Simulation summary

At the a constant relaxation time in r²SCAN with spin-orbit coupling level, Cu2MgHfSe4 [No. 6] (temperature: 600) shows an undoped Seebeck coefficient at 600 K of -94 μV K⁻¹.